First-principles data

formula & system & theory & shortest adsorbate–surface O–Ir distance [Å] \\
\hline
H2O on a (2×2)-O overlayer at fcc hollows on Ir(111), θ_O = 1/4 ML & molecular adsorption, coverage 0.98 nm⁻² & vdW-DF2 & 2.42 \\